Simulation summary

Calculations on HfCp(NMe2)3 adsorbed on Si(111), with one CH3 on each top Si atom (coverage 0.87 per nm², intact) with r2SCAN+rVV10 yield a closest nonbonded H···H contact between adsorbate and surface of 2.22 Å, a largest change in d(Hf–C) from the free to the adsorbed molecule of -0.070 Å, a largest change in d(Hf–N) from the free to the adsorbed molecule of 0.028 Å and a largest change in d(C–N) from the free to the adsorbed molecule of -0.011 Å. With RPBE on r2SCAN+rVV10 geometries, we obtain for single In atom on freestanding pristine graphene (remark: not checked against measurements) a penetration barrier through the sheet from the landing site of 11.73 eV. With DFT (r2SCAN), we obtain for an In atom (bonded to 5 O; 2.43 Å from the defect) at an O vacancy holding one H (charge -1; as H on metal; the missing O was bonded to 3 In; nearest metals In at 1.9 Å, In at 2.0 Å, In at 2.4 Å, In at 2.7 Å and Zn at 4.0 Å) in amorphous In-Zn-O with In:Zn = 5:1 (remark: not checked against measurements; a learned potential made the glass; the structure isn't a minimum in HSE06; it may ionize in a larger cell; metals trap two of the electrons, and in HSE06 such forms are almost never as stable as charge +1; without the cell's charged background, about 0.2 eV higher per unit of positive charge; with the core hole its sign may differ) an In 1s XPS binding energy shift (initial-state approximation) referenced to the mean of all In sites in the defect-free film of 0.35 eV and an initial-state contribution to the In 1s binding energy shift, referenced to the same atom with no defect present of 0.08 eV. With scalar-relativistic Hartree-Fock, we obtain for a single gas-phase pair of neutral Ca and Lu atoms (lowest electronic state found, head-on collision, by centre-of-mass energy) (remark: not checked against measurements) a r_min at 1000 eV of 0.602 Å and a r_min at 3000 eV of 0.4297 Å. Calculations on the gas-phase ion-pair formation e⁻ + GaMe(SMe) → GaMe⁺ + SMe⁻ + e⁻ with B2GP-PLYP-D3(BJ)//ωB97X-D3(BJ) (remark: not checked against measurements) yield a minimum energy thermochemically required for the reaction at 0 K of 7.88 eV. With LAK on r2SCAN geometries, we obtain for an In atom (bonded to 6 O; 2.59 Å from the defect) at interstitial H (charge +1; as a hydroxyl; nearest metals Zn at 2.2 Å, In at 2.6 Å, Ga at 2.7 Å, In at 2.8 Å and Ga at 2.9 Å) in InGaZnO₄ in the amorphous state (remark: such values missed their lab check, which had only other elements; a learned potential made the glass) a ¹¹⁵In C_Q of -248 MHz. Calculations on an MFM capacitor at V = 0 (film: Pca21 HfO₂ (111), both electrodes: WN (0001) with N termination) (6 cation planes thick, NiAs-type WN strained to fit the film, abrupt single-domain model, polarization counted from cubic fluorite) with RPBE on r2SCAN+rVV10 geometries (remark: the same calculation in r2SCAN+rVV10 missed its lab check; the electrode is strained by up to 5.0%; an electrode reconstructed; includes any change in the interface's bonding) yield a ΔΦ_B for electrons (P away from electrode − P toward electrode) of -0.82 eV. With HSE06 (partly with r2SCAN force constants) + T-matrix and Boltzmann transport, we obtain for In incorporated on the Si sublattice in 3C-SiC (space group F4̄3m) (charge -1, no free-carrier scattering, 1e20 defects/cm³) (remark: the same calculation in r2SCAN missed its lab check on dopants that give free carriers; the defect's scattering is probably a little low; may not be converged in the phonon mesh; from a small supercell, whose images affect the defect strongly) a lattice thermal conductivity at room temperature with a boundary scattering length of 20 nm of 31.6 W/m·K, a lattice thermal conductivity at room temperature with a boundary scattering length of 100 nm of 70.9 W/m·K and a lattice thermal conductivity at room temperature with a boundary scattering length of 1000 nm of 113 W/m·K. With r2SCAN+rVV10, we obtain for HfCl4 adsorbed on (111)-oriented TiN terminated by a full monolayer of NH instead of the next plane of nitrogen (0.93 nm² cell) (remark: not checked against measurements) a molecular adsorption energy (negative if bound) of -1.57 eV. With DFT (r2SCAN), we obtain for an extra O atom in amorphous Ta50C25N25 (mean over cells) (remark: not checked against measurements; a most stable site has a host atom moved to another place, and a lower one may have been missed; a learned potential made the glass) a zero-point correction to the solution energy at the most stable site (from triplet O2 gas) of 0.03 eV. Calculations on monoclinic (P21/c) Hf0.5Zr0.5O2 with Y on 3.12% of the cation sites and Ta on 3.12% of the cation sites (stress-free, one quasi-random Hf15Zr15YTaO64 cell) with DFT (r2SCAN) yield an average clamped static dielectric constant of 19.1, a minimum principal static dielectric constant (clamped, constant strain) of 15.7, a median principal value of the static relative permittivity tensor, constant strain of 19.9 and a largest principal static ε_r at constant strain of 21.7. With LAK on r2SCAN geometries, we obtain for an O atom (bonded to 1 In and 2 Ga; 2.47 Å from the defect) at interstitial H (charge -1; as H on metal; nearest metals In at 1.9 Å, Ga at 2.0 Å, Ga at 2.1 Å, Ga at 2.8 Å and Zn at 3.4 Å) in amorphous phase of In-Ga-Zn-O with 4:2:3 cation stoichiometry (remark: such values missed their lab check; a learned potential made the glass; usually not the lowest form at this charge) a ¹⁷O NMR quadrupolar coupling parameter C_Q of 5.16 MHz. Calculations on the gas-phase reaction HCOOH → CO2 + H2 with optB88-vdW//PBE0-D3(BJ) (remark: not checked against measurements) yield an enthalpy of reaction at 298 K of -28.1 kJ mol⁻¹. With r2SCAN+rVV10, we obtain for Ti(0001) with adsorbed HBr and no other surface species or termination layer (coverage 0.84 per nm², intact) (remark: the slab's magnetism is unchecked; the slab's magnetism is probably much exaggerated; at best metastable, as a reacted form is lower in r2SCAN+rVV10) a change in work function on adsorption (ΔΦ) of -0.38 eV and a magnitude of the net Hirshfeld spin moment on the adsorbate of 0.23 μ_B. With DFT-PBEsol, we obtain for antipolar orthorhombic Pbca Hf₀.₅Zr₀.₅O₂ (clamped to the polar phase's (111) plane at -1% biaxial strain, in its own lowest orientation, one quasi-random Hf16Zr16O64 cell) (remark: not checked against measurements) a calculated E_gap of 4.0 eV. With rev-vdW-DF2 + harmonic transition-state theory, we obtain for carbon diffusion from below toward the Ir(100) surface (1.7 C atoms/nm², from its most stable site up to 2.15 Å deep to that on the surface) (remark: the real surface reconstructs, unlike this one) a decadic logarithm of the 200 °C rate coefficient in s⁻¹ of 12.1, a decadic logarithm of the 300 °C rate coefficient in s⁻¹ of 12.2 and a decadic logarithm of the 400 °C rate coefficient in s⁻¹ of 12.4.